MnBe (Pm-3m), compare: mixture by LDA against the same mixture -> ΔE_LDA vs. competing-phase mixture 220 meV atom⁻¹